an O vacancy with added F near the interface of SiO2 on the polar faces of 4H-SiC, 0.9 Å into the amorphous SiO2 from interface 1, the Si face, (0001), of 4H-SiC against SiO2; DFT (r2SCAN) (remark: one site in one model; the same calculation in HSE06 missed its lab check); +1/0 trap level above the valence band edge of 4H-SiC: 2.33 eV